DFT results

Calculations on Mg on Si's site in 3C-SiC [F-43m] (with the pure elements as reservoirs) with r²SCAN with HSE06 band edges + a polaron self-interaction correction (remark: not checked against measurements) yield a defect formation energy with EF halfway between the VBM and CBM of 4.61 eV and a most stable charge state with the Fermi level at midgap of -1 e.

Calculations on gallium substituting for aluminum in AlSb (Δμi = 0 for all elements, relative to the elemental phases) with rev-vdW-DF2 with HSE06 band edges (remark: not checked against measurements) yield a defect formation energy with EF halfway between the VBM and CBM of 0.11 eV and a most stable charge state with the Fermi level at midgap of 0.00 e.

With hybrid DFT (HSE06), we obtain for cobalt substituting for gallium in GaP (Δμi = 0 for all elements, relative to the elemental phases) (remark: a hybrid suits this metal reservoir poorly; not checked against measurements) a defect formation energy with EF halfway between the VBM and CBM of 0.44 eV, a most stable charge state with the Fermi level at midgap of -1 e, a formation energy (charge 0, Fermi level at VBM) of 1.33 eV, a formation energy (charge -1, Fermi level at VBM) of 1.57 eV and a formation energy (charge -2, Fermi level at VBM) of 3.79 eV.

With hybrid DFT (HSE06), we obtain for antimony substituting for indium in ordered In0.125Al0.875N [Cm, no. 8] (ordered compound, μi set to the pure elements) (remark: not checked against measurements) a defect formation energy with EF halfway between the VBM and CBM of 1.71 eV, a most stable charge state with the Fermi level at midgap of 2 e, a formation energy (charge +2, Fermi level at VBM) of -2.84 eV, a formation energy (charge +1, Fermi level at VBM) of 0.36 eV, a formation energy (charge 0, Fermi level at VBM) of 3.59 eV and a formation energy (charge -1, Fermi level at VBM) of 8.14 eV.

Calculations on potassium substituting for aluminum in AlAs (Δμi = 0 for all elements, relative to the elemental phases) with r²SCAN with HSE06 band edges + a polaron self-interaction correction (remark: not converged with the cell's size; not checked against measurements) yield a defect formation energy with EF halfway between the VBM and CBM of 3.61 eV and a most stable charge state with the Fermi level at midgap of -1 e.

Calculations on platinum substituting for titanium in anatase TiO2 (Δμi = 0 for all elements, relative to the elemental phases) with r²SCAN with HSE06 band edges (remark: not checked against measurements) yield a defect formation energy with EF halfway between the VBM and CBM of 9.25 eV and a most stable charge state with the Fermi level at midgap of 0.00 e.

Calculations on interstitial B in monoclinic HfO2 [P21/c] (with the pure elements as reservoirs) with hybrid DFT (HSE06) (remark: a lower state may be missing; not checked against measurements) yield a defect formation energy with EF halfway between the VBM and CBM of 0.35 eV, a most stable charge state with the Fermi level at midgap of 3 e, a formation energy (charge +3, Fermi level at VBM) of -8.17 eV, a formation energy (charge +1, Fermi level at VBM) of -0.42 eV and a formation energy (charge -1, Fermi level at VBM) of 9.32 eV.

With rev-vdW-DF2 with HSE06 band edges, we obtain for a ruthenium interstitial in h-BN [P63/mmc, no. 194] (Δμi = 0 for all elements, relative to the elemental phases) (remark: a lower state may be missing; not checked against measurements) a defect formation energy with EF halfway between the VBM and CBM of 5.06 eV and a most stable charge state with the Fermi level at midgap of 0.00 e.